Crystal & Space group & System & Theory & Remark & Result \\
\hline
monoclinic HfO2 & P21/c & Si on Hf's site next to Si on Hf's site, charge -2, C1 symmetry & RPBE at r²SCAN's lattice & - & average Si–O bond length (4 bonds) for the defect Si atom closer to its nearest O 1.699 Å; average distance to 3 neighbouring O atoms from the defect Si whose closest O is further away 1.797 Å \\
wurtzite ZnO & P63mc & Mg on Zn's site next to a vacancy of Zn, charge +1, spin 3/2, about Cs symmetry, nucleus: O with 3 Zn at 2.01 to 2.02 Å, 3.63 Å from the atom with the most spin & HSE06 & - & ¹⁷O HFC principal value Aii (lowest in magnitude) 23.3 MHz; ¹⁷O principal hyperfine coupling constant (middle by magnitude) 23.4 MHz; oxygen-17 hyperfine interaction tensor eigenvalue farthest from zero -100 MHz; A_iso^core(¹⁷O) 35.5 MHz \\
acid hydrolysis of the Si–O bond in the SiO2 cluster model Si(OH)3-OSiH3 by aqueous H3O⁺ & - & 1 further explicit water, etchant at 1 mol/L, associative path & PBE0-D3(BJ)/SMD//B3LYP-D4 & this method missed its lab check; the change with temperature is unreliable; with so few waters the separated reactants lie too high, so the etchant seems too reactive & log10 of the per-bond transition state theory rate in s⁻¹ at 80 °C in 1 M etchant -0.3; log10 of the per-bond transition state theory rate in s⁻¹ at 160 °C in 1 M etchant 0.7 \\
amorphous InGaZnO4 quenched at 3 K/ps & - & In atom (with a share of the trapped electrons; neighbours O at 2.17, 2.18, 2.32, 2.37 and 2.44 Å; nearest metal Zn at 2.65 Å; 1.87 Å from the defect) at an O vacancy (charge 0; the missing O was bonded to 2 In, 1 Ga and 1 Zn; nearest metals Zn at 1.5 Å, In at 1.9 Å, Ga at 2.1 Å, In at 3.0 Å and Ga at 3.6 Å) & HSE06 on r²SCAN geometries & such values missed their lab check, which had only other elements; a learned potential made the glass; includes a lasting rearrangement of the glass & ¹¹⁵In quadrupolar coupling constant C_Q -258 MHz; quadrupolar asymmetry parameter ηQ 0.61 \\
gas-phase dissociation SiMe2(NHtBu) → SiMe2 + NHtBu & - & - & r²SCAN-D4//ωB97X-D3(BJ) & not checked against measurements & D_0 3.28 eV \\
fourth transition state in the aqueous cleavage of the Si-N bond of Si(NH2)F2-N(SiH3)2 (a cluster model of silicon nitride) by HF2⁻ & - & 3 further explicit waters, etchant at 1 mol/L, associative path; at this point: H transfer & B3LYP-D4/C-PCM & - & d(Si–N) for the bond to the leaving group 1.831 Å; imaginary frequency (absolute value) 459 cm⁻¹ \\
Si0.5Ge0.5(100)-(2×1), initially with one H on each dimer atom, in which 4.9 H per nm² have been swapped for I & - & reaction H(surface) + HI(g) → I(surface) + H2(g), 1.23 nm² cell & r²SCAN+rVV10 & this method missed its lab check on metals; one random arrangement of the alloy & integral reaction energy at this coverage, averaged from zero coverage -0.93 eV; mean differential reaction energy over the coverage step from 3.3 per nm² to this coverage -0.81 eV \\
4H-silicon carbide & - & F–Si defect pair (F_{i}–Si_{C}), 4H polytype, charge +1, Cs symmetry, local vibrational mode: the highest of 2, in a phonon gap & PBEsol at r²SCAN's lattice & its lab check passed, but had no case like this & ω_harm 688 cm⁻¹ \\
α-alumina & - & Ru substitutional on Al (RuAl), in its lowest form at each charge & HSE06 & not checked against measurements & formation energy change ΔE_form at the VBM for defect charge -1 and a -1.5% hydrostatic change in cell volume 193 meV; formation energy change ΔE_form at the VBM for defect charge -1 and a +1.5% hydrostatic change in cell volume -186 meV; ΔE_form (-2% biaxial strain, (001) plane, q = -1, EF at VBM) 306 meV; ΔE_form (+2% biaxial strain, (001) plane, q = -1, EF at VBM) -564 meV; ΔE_form (-1% strain, uniaxial stress ∥ [100], q = -1, EF at VBM, most stable orientation) 55 meV; ΔE_form (+1% strain, uniaxial stress ∥ [100], q = -1, EF at VBM, most stable orientation) -98 meV \\
amorphous Si44O66 cell representing SiOₓ at x = 1.5 & - & reaction Si-Si + HF → Si-F + H-Si of one molecule with one Si-Si bond, at one 2.33 Å bond picked for a low transition state, with the attacked Si bonded to 2 O and 2 Si, and the leaving Si to 2 O and 2 Si at angles of 101°, 111° and 122° to the bond & r²SCAN+rVV10 & the glass is a bond-switching model; the highest of 2 saddles & ΔE_ZPE at the TS (vs. free gas + empty glass) -0.07 eV \\
clean NiAl(110) surface & - & C atom (bonded to O and Cr; one of 4 alike) of intact adsorbed Cr(CO)6, coverage 1.08 per nm² & RPBE ΔSCF on r²SCAN+rVV10 geometries & its lab check passed, but had no case like this; at best metastable, as a reacted form is lower & C 1s BE (vs. EF, one-point calibration to experiment) 286.11 eV \\
polar orthorhombic (Pca21) Hf0.5Zr0.5O2 with Ba on 3.12% of the cation sites and compensating vacancies on 1.56% of the O sites & - & stress-free, one quasi-random Zr16Hf15BaO63 cell & r²SCAN+rVV10 & - & calculated density 8.102 g cm⁻³; effective frequency of the polar lattice vibrations 302 cm⁻¹ \\
RhSi & P213 & Si on Rh's site & PBEsol + dilute-defect thermodynamics with r²SCAN vibrations & not checked against measurements & lg cd at thermal equilibrium, 400 °C, stoichiometric material, cd per lattice site -25.1; log10 of the equilibrium defect concentration per lattice site at 400 °C with 0.2 at.% excess Rh -35.8; log10 of the equilibrium defect concentration per lattice site at 400 °C with 0.2 at.% excess Si -11.5 \\
polar orthorhombic HfO2(001) thin film (space group Pca2_1) with silicon-terminated NiSi2(001) top and bottom electrodes shorted together & - & 8 cation planes thick, fluorite-type NiSi2 strained to fit the film, abrupt single-domain model, polarization counted from cubic fluorite & r²SCAN+rVV10 & the same calculation in HSE06 missed its lab check; the electrode is strained by up to 6.7%; an electrode reconstructed & electron barrier height for polarization directed away from the interface 1.83 eV; Φn (P pointing toward the interface) 1.53 eV; depth of the valence-band maximum below the electrode Fermi level (P away from the interface) 3.11 eV; EF − EV at the interface that the polarisation points towards 3.40 eV \\
baddeleyite (zirconia) & - & As substitutional on O (AsO), charge +2, spin 1/2, on the O site with 3 Zr at a mean 2.09 Å, about C1 symmetry, nucleus: As with 1 O at 1.90 Å and 3 Zr at 2.58 to 2.86 Å, part of the defect and with the most spin & r²SCAN on HSE06 geometries & this charge is never the stable one; the isotropic part lacks core polarization; in a test radical the isotropic part was over 25% off the all-electron value & Fermi contact hyperfine constant of ⁷⁵As 171 MHz; axial hyperfine interaction parameter b for ⁷⁵As (where A∥ = a + 2b) 207 MHz \\
polar orthorhombic (Pca21) Hf0.5Zr0.5O2 with Al on 3.12% of the cation sites, Sc on 3.12% of the cation sites and compensating vacancies on 1.56% of the O sites & - & stress-free, one quasi-random Hf15Zr15AlScO63 cell, single domain, axis 1 the long one and 3 along the polarization as counted from fluorite & LDA & not checked against measurements & elastic constant C11 376 GPa; elastic constant C22 393 GPa; elastic constant C33 390 GPa; elastic constant C23 134 GPa; elastic constant C13 121 GPa; elastic constant C12 153 GPa \\
amorphous In-Ga-Zn oxide (In:Ga:Zn = 3:1:1) & - & O atom (bonded to 2 In and 1 Ga at 1.89 to 2.12 Å), defect-free, quenched sample 3 & HSE06 on r²SCAN geometries & such values missed their lab check; a learned potential made the glass & ¹⁷O quadrupolar coupling constant C_Q 3.61 MHz \\
a free-standing (0001) film of 6 cation layers cut from wurtzite (P63mc) AlN & - & 2×2 cell, with 3 × (Cl⁻ added on the positive face and H⁺ added on the negative face) per 33 Å² cell & r²SCAN+rVV10 & not checked against measurements & ⟨M–N⟩ bond length of 3-coordinated N at the negative polar (P⁻) termination 1.81 Å; ⟨q_Bader⟩ of N bound to 3 cations at the P− face -2.36 e; average M–NH distance for NH bridging 3 metal centers on the P− side 1.90 Å; mean atoms-in-molecules (AIM) charge of NH shared by 3 cations on the negatively poled face -1.63 e \\
ZrO2:Ba (Pca2₁, 3.12% cation-site substitution, 1.56% of O sites vacant for charge balance) & - & (001) film at -3% biaxial strain, one quasi-random Zr31BaO63 cell, lowest unconstrained path found for polarization reversal in 32 formula units & r²SCAN+rVV10 & not checked against measurements; the path passes a structure below both polar states & polarization switching barrier 21.2 meV per formula unit \\
gas-phase ligand exchange Ir(hfac)(CO)2 + AlH3 → IrH(CO)2 + AlH2(hfac) & - & hfac: hexafluoroacetylacetonate & ωB97X-D3(BJ) & - & length of the newly formed Ir–H bond in the first product 1.54 Å; Mayer bond order of the first product's new iridium–hydrogen bond 0.97; q_Hirshfeld(Ir) in product 1 -0.01 e; r_Al–O (new bond in product 2) 1.87 Å; MBO(Al–O) for the new bond in the second product 1.28; Hirshfeld charge of the aluminum atom in the second product 0.45 e \\
the gas-phase dissociative ionization e⁻ + TaO(NH2)3 → TaO(NH2)2⁺ + NH2 + 2 e⁻ & - & - & ωB97M-V//ωB97X-D3(BJ) & not checked against measurements & thermochemical threshold at 0 K 11.59 eV \\
(2×1)-reconstructed Si(100) surface with each dimer atom capped by one F & - & Cl atom (bonded to Hf; one of 4 alike) of intact adsorbed HfCl4, coverage 0.85 per nm² & HSE06 ΔSCF on r²SCAN+rVV10 geometries & not checked against measurements; at best metastable, as a reacted form is lower & Cl 2p3/2 core-electron binding energy shift (ΔCEBE) relative to Cl bound to Hf in an isolated HfCl4 molecule -1.12 eV \\
tantalum & #136 & Si in solid solution & RPBE on r²SCAN geometries & the same calculation in r2SCAN missed its lab check & equilibrium interstitial diffusion activation energy Q, measured from its lowest-energy site 3.40 eV \\
gas-phase reaction PtCp2 → PtCp + Cp & - & - & a collision-limit estimate on ωB97M-V//PBE0-D3(BJ) & not checked against measurements & upper-limit estimate of log10(k∞ / s⁻¹) at T = 200 °C -16.2; upper-limit estimate of log10(k∞ / s⁻¹) at T = 300 °C -9.7; upper-limit estimate of log10(k∞ / s⁻¹) at T = 400 °C -5.2 \\